First-principles data

Mn2FeMoO6 (P1, no. 1) was studied in spin-polarised G0W0 from HSE06 (with r²SCAN+U's spin-orbit coupling added), where its splitting of the conduction edge between the spins by G0W0 from HSE06 with spin-orbit coupling equals 0.72 eV, its band gap by G0W0 from HSE06 with spin-orbit coupling equals 1.51 eV and its margin from the conduction edge up to the lowest empty d level by G0W0 from HSE06 with spin-orbit coupling equals 0.00 eV.
Within diffusion Monte Carlo on cohesion (with LDA's fixed nodes), Al2SiTe (I-42d, no. 122) is found to have a cohesive energy by diffusion Monte Carlo of 3.75 eV per atom.